r2SCAN meta-GGA gives a Zn atom (bonded to 4 O; 3.16 Å from the defect) at an O vacancy holding one H (charge -1; as H on metal; the missing O was bonded to 5 Zn; nearest metals Zn at 2.0 Å, Zn at 2.0 Å, Zn at 2.2 Å, Zn at 2.4 Å and Zn at 2.5 Å) in amorphous oxide of Ga and Zn in the atomic ratio 1:5 (remark: such values missed their lab check; a learned potential made the glass; it may ionize in a larger cell; metals trap two of the electrons, and in HSE06 such forms are almost never as stable as charge +1) a quadrupole coupling C_Q of ⁶⁷Zn of -11.9 MHz and a field-gradient asymmetry η of 0.65.